DFT results

VReCl6 (P31m) by HSE06 -> band gap by HSE06 1.53 eV
Cs2NiF5 (P4/mmm, tetragonal) by HSE06 -> band gap by HSE06 3.68 eV